The initial uptake of MoO2Cl2 after the inhibitor (dimethylamino)trimethylsilane (100 Pa; a layer with a one-molecule gap in each cell wherever it stays) on Si(110), with one H on each top Si atom versus amorphous HfO2 with 6.7 OH per nm² (gas-phase precursor at a pressure of 10 Pa) was studied in transition-state theory on r²SCAN+rVV10 (no better than guessing on published processes) (remark: this method missed its lab check on sticking probabilities; first steps on ideal surfaces, not a film's selectivity; one patch of a glass that a learned potential made; this approach missed its lab check on selectivity), where its log10 of the uptake rate on H-terminated Si(110) over that on HfO2 (250 °C) equals -10.6.